Simulation summary

Formula	Symmetry	Functional	Spin polarization of the current (negative for minority spin) [%]	ħω_p (minimum over directions) [eV]	max. eigenvalue of the ω_p tensor [eV]	ρλ product [10⁻¹⁶ Ω m²]	ρλ along the best axis [10⁻¹⁶ Ω m²]	Highest ρλ among the transport axes [10⁻¹⁶ Ω m²]
NaTc₃As₂	C2/m	r2SCAN	0.00	1.27	4.37	19.6	11.1	99.8